DFT results

[HSEsol] RbK2Cd3Sb3 [P-6m2]: magnetization M = 0.0 μB per atom
[r2SCAN+D4] orthorhombic SiH₃(NH₂) [Cmc2₁]: magnetization M = 0.0 μB per atom